[LDA] iron(II) bromide, two-dimensional (2D) nanosheet, strained +2% along both in-plane axes: magnetic moment per atom = 1.3 μB per atom
[PBE] LaYFe₂O₆ [P4/mmm]: magnetic moment per atom = 0.6 μB per atom
[PBE] TiVO₄ [I4̄m2], constrained to the TiNbO₄ lattice: magnetic moment per atom = 0.2 μB per atom
[LAK] K2CuMnF6 [Fm-3m]: magnetic moment per atom = 0.4 μB per atom
[LDA] PtCrO₂ [R3̄m] (remark: not the ground state): magnetic moment per atom = 0.7 μB per atom
[r²SCAN] iron [I4/mmm], +1.6% uniaxial strain parallel to [100]: magnetic moment per atom = 0.0 μB per atom; vs observed: Fe (bct, I4/mmm): saturation moment per atom = 2.2 μB (40 K, 0.8 nm film on MgO(001), Au capped, polarised neutron reflection)
[PBE+U] SnCoVO₄ [Imma]: magnetic moment per atom = 0.0 μB per atom
[LDA] RuNbO₄ [Cmmm]: magnetic moment per atom = 0.0 μB per atom
[PBE] Ta₃Ni₃B [Fd3̄m]: magnetic moment per atom = 0.0 μB per atom
[r²SCAN] CdMnTe₂ [I4̄2d] (remark: not the ground state): magnetic moment per atom = 1.2 μB per atom
[LDA] FeAl [Pm-3m], at 5 GPa: magnetic moment per atom = 0.3 μB per atom
[PBE] Fe₂Pt₃Ni₃ [Pmm2], +0.8% (001) biaxial strain: magnetic moment per atom = 1.2 μB per atom
[revTPSS] bismuth ferrite [R3c] (remark: not the ground state): magnetic moment per atom = 0.7 μB per atom; vs observed: BiFeO3 (perovskite): saturation moment per atom = 0.01 μB (in a saturating field, 5 K, weak ferromagnetism of canted antiferromagnet, epitaxial film, SQUID magnetometry)
[r²SCAN] FeCr₂PtO₆ [Cmmm]: magnetic moment per atom = 1.0 μB per atom
[PBE] LaNdBi₂ [R3̄m], +1.5% (0001) biaxial strain: magnetic moment per atom = 0.8 μB per atom
[r²SCAN] TaTi₂MoCN₃ [P3m1], constrained to the TaMoW₂CN₃ lattice: magnetic moment per atom = 0.2 μB per atom